[r²SCAN+rVV10] isolated Cu adatom at an Mg-alloyed B-type step edge on Cu(111) (Mg in alternate edge sites) (remark: the adatom is metastable, as it's lower once it enters or rearranges the surface; the added element's arrangement is assumed): adsorption energy difference between the foot of the step and the terrace (step minus terrace, negative if the step is favored) = -0.606 eV
[transition-state theory on optB88-vdW//r²SCAN+rVV10] bare Ru(0001), reaction [CHO2]* + Ru(tmm)(CO)3 → [CHO2]Ru(tmm)(CO)2* + CO (Ru(tmm)(CO)3 = tricarbonyl(trimethylenemethane)ruthenium) at a full inhibitor layer of HCOOH (bound by HCOOH → CHO2* + ½ H2; 7.6 per nm²), 1.57 nm² cell, gas at 10 Pa (remark: not checked against measurements; an unconfirmed saddle; with estimated vibrations): log10 of the first-order rate constant for reaction of the adsorbed species, in s⁻¹, at 250 °C = -8.5
[hybrid DFT (HSE06)] B-tantala [C2/c], copper at the tantalum position (remark: less sure for a partly filled d or f shell; a charge may not be stable; the carriers may be the host's own; the host's gap is unsure; this method missed its lab check): charge-state transition level (4+/3+) referenced to the VBM = 0.41 eV, charge-state transition level (4+/3+) under the CBM = 4.35 eV
[HSE06 (relaxed in HSE06)] F_O in amorphous In-Zn oxide (In:Zn = 1:3), fourfold oxygen site, bonds before substitution 1.95, 2.00 and 2.03 Å to Zn and 2.05 Å to In, ε_F at the CBM, ½F2 and ½O2 as references (remark: a learned potential made the glass; not checked against measurements; one site in one model; includes a lasting rearrangement of the glass): defect formation energy, q = -1 = 2.02 eV
[ωB97X-D3(BJ)] gaseous SnF4(PMe3)⁺, doublet, cation of: tetrafluoro(trimethylphosphine)tin: shortest distance from the central tin atom to a ligand fluorine atom = 1.860 Å, maximum centre-to-ligand Sn–F distance = 1.889 Å, internuclear separation R(Sn–P) = 3.316 Å, smallest angle subtended at tin by two bonded fluorine atoms = 104 degrees, maximum F-Sn-F angle = 114 degrees, smallest fluorine–tin–phosphorus angle = 66 degrees
[r²SCAN+rVV10] clean Ge(001)-2×1, reaction Pb (adatom) + Ge (top layer) → Pb (top layer) + Ge (adatom) (incorporation of an adatom), 2.56 nm² cell (remark: not checked against measurements): incorporation energy (negative if favourable) = 0.20 eV
[B3LYP-D4/C-PCM with no outer waters] [Mg(C6H4O2)(H2O)4]⁰(aq), octahedral, singlet, ligand bound by 2 phenolic O; ligand, in any protonation state: catecholate: shortest bond length from Mg to the ligand's phenolic O = 2.010 Å, longest bond length from Mg to the ligand's phenolic O = 2.015 Å, shortest magnesium–water bond length = 2.111 Å, Mg–H2O bond length (max) = 2.155 Å
[DFT (r2SCAN)] amorphous Ga-Zn oxide (Ga:Zn = 5:1), O atom (neighbours Ga at 1.90 Å (which has 5 O), Ga at 1.91 Å (4 O), Ga at 1.92 Å (4 O); 2.31 Å from the defect) at interstitial H (charge 0; as H on metal; nearest metals Ga at 2.0 Å, Ga at 2.4 Å, Ga at 2.9 Å, Ga at 3.0 Å and Ga at 3.0 Å) (remark: a learned potential made the glass; this form is never the stable one in HSE06): integrated s spin density within the atom's PAW sphere = 0.008 electrons, p-electron spin moment of the atom within its PAW sphere = 0.069 electrons